First-principles data

formula & space group & system & method & remark & result \\
\hline
Mg₂LaBiO₆ & R3 & R3-ordered, unlike-pair fraction 62% & r2SCAN & - & energy relative to the R3 order with 100% unlike pairs 81.22 meV/atom \\
Sc₈Ru₆CoRh & Cmmm & uniaxial strain ε = +3% along [010] & r2SCAN & - & volume 16.5 Å³ per atom \\
ordered Si₀.₅Sn₀.₅ & P6₃mc & - & r2SCAN & - & calculated smallest direct gap 0.611 eV \\
Hf₄C₃O & R3̄m & - & LDA & - & density of states within about 0.2 eV of the Fermi level 0.284 states/eV per atom \\
Sr2Co3O5 & Cmmm & - & PBEsol & - & magnetic moment 0.42 μB per atom \\
UMn₂Ge₂ & I4/mmm & +1.2% biaxial strain parallel to (001) & HISS & doubtful & energy relative to the unstrained cell 2.033 meV/atom; mean in-plane stress, positive in tension 1.472 GPa \\
SnH₃Cl & Cmc2₁ & - & rev-vdW-DF2 & doubtful: it includes the strain energy of another functional's geometry & formation energy -0.13 eV per atom \\
Fe₂Co₅ & Immm & - & HSE06 & doubtful: it includes the strain energy of another functional's geometry & formation energy -0.09 eV per atom \\
C₆H₄BrNO₂ & P1 & pressure: 2 GPa & HSE06+D3 & - & lattice constant a 3.611 Å; lattice constant b 6.848 Å; lattice constant c 6.856 Å; density 2.272 g/cm³; mean distance to the nearest neighbour 1.213 Å \\
alpha-Bi2SeO5 & Aem2 & +3% biaxial strain in the (010) plane & r²SCAN+D3(BJ) & - & energy relative to the unstrained cell 7.789 meV/atom; mean in-plane stress, positive in tension 2.470 GPa \\
MnPd5Bi & P4/mmm & spins 120° spiral & optB86b-vdW & doubtful & energy relative to the parallel start 44.95 meV per Mn atom \\
CoIn2GeO6 & R3 & - & CHGNet 0.3.0 (machine-learned potential) & - & volume 11.5 Å³ per atom \\
SnHg₂F₆ & P6̄2m & - & r2SCAN & - & formation energy -1.92 eV per atom \\
SnPt₂SSe₅ & P3m1 & +2% biaxial strain parallel to (0001) & r²SCAN+D3(BJ) & - & density of states within about 0.2 eV of the Fermi level 0.112 states/eV per atom; energy relative to the unstrained cell 8.678 meV/atom; mean in-plane stress, positive in tension 3.086 GPa \\
ordered PbCdSe₀.₅Te₁.₅ & I4/mmm & - & PBEsol & - & density of states within about 0.2 eV of the Fermi level 0.269 states/eV per atom \\
TiIr4In3 & I4/mmm & - & MACE-MPA-0 (machine-learned potential) & - & shear modulus (Hill average) 71.75 GPa; Young's modulus (Hill average) 192.2 GPa; elastic constant C11 279.7 GPa; elastic constant C12 137.7 GPa; elastic constant C13 174.7 GPa; elastic constant C33 260.4 GPa \\
C₅H₄N₂O₃S₂ & P1̄ & pressure: 0.5 GPa & PET-MAD-S 1.6+D3(BJ) (machine-learned potential) & doubtful: it relaxed to a cell whose proportions differ from the given one's by over 8%; without LO-TO splitting & highest zone-center phonon 3544 cm⁻¹ \\
Ca4P2HBr & R-3m & - & DD-r²SCANH & - & calculated band gap 2.66 eV \\
ordered Al₀.₅In₀.₅N & P2₁/m & - & vdW-DF-C09 & - & density of states within about 0.2 eV of the Fermi level 0.201 states/eV per atom \\
NbWRu₂Ni₂ & Imm2 & - & TM & - & density of states within about 0.2 eV of the Fermi level 1.266 states/eV per atom \\
YAl₆BN₈ & P3m1 & - & HSE06 & - & electron effective mass 1.52 electron masses \\
TaW2Se4Te2 & P3m1 & - & r²SCAN+rVV10 & - & volume 23.2 Å³ per atom \\
NaAlSTe & I2₁2₁2₁ & - & PET-OMat-S (machine-learned potential) & without LO-TO splitting & highest zone-center phonon 416 cm⁻¹ \\
Nb₂MoReTe₈ & P3m1 & - & rVV10 & - & formation energy -0.16 eV per atom \\
Sc4ZrAg & P4/mmm & +2.4% biaxial strain in the (001) plane, other dimensions held & r2SCAN & - & density of states within about 0.2 eV of the Fermi level 1.405 states/eV per atom; energy relative to the unstrained cell 11.07 meV/atom; mean in-plane stress, positive in tension 3.055 GPa \\
TiNb₂ & Cmcm & - & r2SCAN & - & longest distance from Ti to its first shell of neighbours 3.342 Å \\
MnFe₆Ge₆ & P6/mmm & uniaxial strain ε = +1% along [112̄0] & PBEsol+DMFT & - & largest lasting moment of a d shell in the paramagnet 3.665 μB; largest instantaneous moment of a d shell 3.787 μB \\
Y₂Sc₂InN₅ & C2 & - & MACE-MPA-0 (machine-learned potential) & - & shear modulus (Hill average) 118.5 GPa; Young's modulus (Hill average) 290.2 GPa; highest zone-centre vibration of the computed cell 589.0 cm⁻¹; energy relative to the Imm2 order -14.14 meV/atom; Poisson's ratio (Hill average) 0.224; longitudinal speed of sound in a polycrystal 7.626 km/s \\
HfSiC₂ & P4̄m2 & - & PBEsol & - & lowest optical phonon at the zone centre (negative if imaginary) 211.1 cm⁻¹ \\
Rh₃Zn₂Sb & P3̄m1 & - & rSCAN & - & density of states within about 0.2 eV of the Fermi level 0.534 states/eV per atom \\
Nb2Co2In & P4/mbm & - & r2SCAN & - & density of states within about 0.2 eV of the Fermi level 0.702 states/eV per atom \\
ordered MgHf₀.₅Ti₀.₅N₂ & P1 & - & LDA & doubtful: the cells may differ in a second way, such as a distortion that only some of them made, so their differences needn't come from the stated change & calculated band gap 0.84 eV \\